Calculated properties

LDA gives a (010)-oriented surface of scandium gallium nitride ScGaN₂ (Pmmn) (6.7 Å film) (remark: doubtful: it includes the strain energy of another functional's geometry) an E_surf of 1.26 J/m^2.
LDA predicts that a (010)-oriented surface of Al1 As4 Ga4 P1 (Cm) (7.9 Å film) (remark: doubtful: it includes the strain energy of another functional's geometry) has an E_surf of 0.86 J/m^2.
PBE predicts that a (110)-oriented surface of Ge1 Si1 Ti2 (P2/m) (6.8 Å film) has an E_surf of 1.24 J/m^2.
PW91 gives the (100) surface of Sc3CoC4 (Immm) (8.5 Å film) (remark: doubtful: it includes the strain energy of another functional's geometry) an E_surf of 2.40 J/m^2.
vdW-DF predicts that a (010)-oriented surface of yttrium lead vanadium oxide YPb₂VO₆ (Amm2) (12.4 Å film) (remark: doubtful: it includes the strain energy of another functional's geometry) has an E_surf of 0.61 J/m^2.
PBE predicts that the (100) surface of rutile SnO2 (P42/mnm) (7.2 Å film) has an E_surf of 1.08 J/m^2.
EAM (force field) gives a (111)-oriented surface of L12 Pd₃Au (9.1 Å film) an E_surf of 1.36 J/m^2.
PET-MAD-S 1.6 (machine-learned potential) gives the (001) surface of W4GaS8 (F-43m) (4.9 Å film) an E_surf of 0.55 J/m^2.
PBEsol gives the (100) surface of NbWSi4 (C2/m) (16.0 Å film) an E_surf of 2.37 J/m^2.
r2SCAN gives a (101̄0)-oriented surface of zirconium nitride ZrN (P6₃/mmc) (8.2 Å film) (remark: doubtful: it includes the strain energy of another functional's geometry) an E_surf of 1.71 J/m^2.
PBEsol predicts that a (100)-oriented surface of As1 Ga2 In1 Sb2 (I4̄m2) (5.5 Å film) has an E_surf of 0.22 J/m^2.
PBE gives the (001) surface of anatase HfO2 (I41/amd) (7.9 Å film) an E_surf of 1.24 J/m^2.
PBEsol gives a (111)-oriented surface of L12 Ni₃Fe (Pm3̄m) (8.1 Å film) an E_surf of 2.39 J/m^2.
AM05 predicts that a (111)-oriented surface of nickel silicide NiSi₂ (Fm3̄m) (15.7 Å film) (remark: doubtful: it includes the strain energy of another functional's geometry) has an E_surf of 1.20 J/m^2.
PBE gives a (100)-oriented surface of manganese iron germanide MnFeGe₄ (I422) (11.9 Å film) an E_surf of 1.34 J/m^2.
PBE gives a (100)-oriented surface of O4 Si1 Sn1 (Pmn2₁) (6.0 Å film) an E_surf of 0.52 J/m^2.